Calculated properties

At the r²SCAN level, Al<sub>2</sub>BaGeS<sub>6</sub> (P1, No. 1) shows a cell volume per atom of 23.6 Å3/atom.

According to r²SCAN, sodalite-type Al<sub>6</sub>Cd<sub>4</sub>O<sub>12</sub>Te (remark: no self-trapped carrier was found) has a self-trapping energy E<sub>ST</sub> for electrons of 0.00 eV.

At the HSE level, SnZnCu<sub>2</sub>Te<sub>2</sub>Se<sub>2</sub> (C2, No. 5) shows a theoretical energy band gap of 0.73 eV.

According to r²SCAN, PbAl<sub>7</sub>Cu<sub>24</sub> (Imm2, No. 44) has a density of 8.02 g/cm^3, an energy relative to competing phases of 45 meV atom⁻¹, a cohesive energy of 3.93 eV per atom and a density of states at the Fermi level of 0.30 per eV per atom.

At the r²SCAN level, GaIr<sub>2</sub>Ba<sub>3</sub> (P4/mmm, No. 123) shows a cell volume per atom of 34.4 Å3/atom.

According to r²SCAN, a N interstitial (N<sub>i</sub>) in Ni<sub>6</sub>NbSc (Pmm2, No. 25) has a binding energy for single-N insertion of 0.36 eV, a relaxation volume of one N interstitial of 7.8 Å³ and a change in total cell magnetisation on addition of one nitrogen atom of 0.00 μ_B.

According to r²SCAN, PdSbO<sub>4</sub> (Cmmm, No. 65) has a surface energy weighted by Wulff facet area fractions of 0.76 J/m^2, a largest {hkl} Wulff area fraction of 59 %, an ECS flatness of 2.82, an elongation of the equilibrium crystal shape of 1.06, a sphericity Ψ of the equilibrium particle shape of 0.75 and a formation energy E<sub>f</sub> of 5 nm NPs of -0.931 eV per atom.

According to the study of doping limits (r2SCAN, against HSE06's band edges), BaAu2GeSe4 (I222) has an n-type Fermi-level pinning position below the conduction band edge of 0.655 eV.